First-principles data

1. trigonal In3Al5N7P (P3m1, trigonal), neutral aluminum vacancy (site 5 of 5), supercell size: 48 atoms: mBEEF DOS near EF (about ±0.4 eV) 0.086 states/eV per atom
2. YGa3 (R-3m): DFT (PBEsol) DOS near EF (about ±0.4 eV) 0.313 states/eV per atom
3. orthorhombic Sr6IrRh (Amm2, orthorhombic): DFT (PBEsol) DOS near EF (about ±0.4 eV) 0.593 states/eV per atom
4. hexagonal Mg4IrNiIn2 (P-6m2, hexagonal): r2SCAN meta-GGA DOS near EF (about ±0.4 eV) 0.478 states/eV per atom
5. tetragonal MgLa12In3 (P4/mmm, tetragonal), neutral lanthanum vacancy (site 1 of 5), supercell size: 32 atoms: DFT (PBEsol) DOS near EF (about ±0.4 eV) 1.247 states/eV per atom
6. La3Cu4P4 (Immm), neutral Cu vacancy (4-fold site), 33-atom cell: r2SCAN+D3(BJ)-ATM DOS near EF (about ±0.4 eV) 0.369 states/eV per atom
7. monoclinic Ti7MoCN3 (Cm, monoclinic), neutral native molybdenum interstitial, supercell size: 36 atoms: BEEF-vdW DOS near EF (about ±0.4 eV) 0.572 states/eV per atom
8. trigonal ordered Hf0.8Zr0.2S1.8Te0.2 (P3m1, trigonal), neutral sulfur vacancy (site 5 of 9), supercell size: 45 atoms: r2SCAN+rVV10+SOC DOS near EF (about ±0.4 eV) 0.284 states/eV per atom
9. tetragonal Ta3Ni2 (I4/mmm, tetragonal), neutral tantalum-on-nickel antisite defect, supercell size: 25 atoms: DFT (PBEsol) DOS near EF (about ±0.4 eV) 0.854 states/eV per atom
10. tetragonal W4MoO12 (I4/mmm, tetragonal), substitutional vanadium impurity at the tungsten site, 1 of 8 replaced: vdW-DF2 DOS near EF (about ±0.4 eV) 0.357 states/eV per atom, spin polarisation of the electronic states near the Fermi level -2.55 %, maximum local spin moment 1.270 μ_B
11. rock-salt TiC (Fm-3m), Cr substituting for Ti, 3.7% Cr: DFT-LDA DOS near EF (about ±0.4 eV) 0.225 states/eV per atom
12. orthorhombic Ta3NbIr5 (Imm2, orthorhombic): HSE06 hybrid DFT (remark: doubtful: the cells may differ in a second way, such as a distortion that only some of them made, so their differences needn't come from the stated change) DOS near EF (about ±0.4 eV) 0.346 states/eV per atom, ΔE_mix vs. I4/mmm Ta4Ir5 and I4/mmm Nb4Ir5 -11.65 meV per atom